Simulation summary

With AMSET (on HSE06's bands), we obtain for Tl2Cu2SnTe4 in Fmm2 (wavelength: 630, thickness: 500, diameter: 5, bias: 0, gap: HSE06, bands: hse06) a mobility of electrons in the photodiode of 118.4 cm²/(V s) and a mobility of holes in the photodiode of 32.8 cm²/(V s).

Calculations on K2SnAs2S6 in P-3 with AMSET (on r2SCAN's bands) yield a mobility of electrons in the photodiode of 29.0 cm²/(V s) and a mobility of holes in the photodiode of 3.2 cm²/(V s).

With AMSET (on r2SCAN's bands), we obtain for Ag2ZnSiTe4 in I-4 a mobility of electrons in the photodiode of 942.6 cm²/(V s) and a mobility of holes in the photodiode of 158.3 cm²/(V s).

Calculations on Ba1 Ni1 O2 in Cmcm, orthorhombic (wavelength: 430, thickness: 400, diameter: 20, bias: 0.8, gap: HSE06, bands: semilocal, shift: -0.16) with AMSET (on r2SCAN+U's bands) (remark: with an input set by hand) yield a mobility of electrons in the photodiode of 2.8 cm²/(V s) and a mobility of holes in the photodiode of 2.0 cm²/(V s).